When Mn1 Nb2 Rh3 (space group No. 65) is calculated with r2SCAN meta-GGA, the bulk modulus K is 209 GPa. When Co1 Fe1 Pt2 (space group No. 139) is calculated with r2SCAN meta-GGA, the total DOS at the Fermi energy calculated with SOC is 0.43 per eV per atom and the cohesive energy including spin-orbit coupling is 5.16 eV atom⁻¹. We ran r2SCAN meta-GGA on Ga3 Ni4 Si1 Sr2 (space group No. 115) and found that its bulk modulus K is 86 GPa. We ran r2SCAN meta-GGA on Au1 S2 Se3 Y6 (space group No. 12) and found that its total DOS at the Fermi energy calculated with SOC is 0.30 per eV per atom.